a-SiO₂ slab with 4.1 surface OH per nm², reaction O-[C3H9Si]* + Ta(NMe2)5 → O-Ta(NMe2)4* + [C3H9Si]NMe2 (Ta(NMe2)5 = pentakis(dimethylamido)tantalum) at a full inhibitor layer of (dimethylamino)trimethylsilane (bound by SiMe3(NMe2) + H* → SiC3H9* + C2H7N; 2.8 per nm²), less one molecule per cell,, 1.45 nm² cell, gas at 10 Pa | transition-state theory on HSE06-D3(BJ)//r²SCAN+rVV10 (remark: not checked against measurements; a higher saddle may lie on the way; one patch of a glass that a learned potential made; the slab has a lower form; with estimated vibrations) | log10 of the net rate per site in s⁻¹, ignoring competing reactions (150 °C): -34.3 | log10 of the net rate per site in s⁻¹, ignoring competing reactions (250 °C): -28.6 | log10 of the net rate per site in s⁻¹, ignoring competing reactions (350 °C): -24.8